Simulation summary

Li$_{2}$V$_{2}$O$_{5}$(SO$_{4}$) (space group Fmm2), spin-restricted by r2SCAN+U -> mass density 2.67 g cm⁻³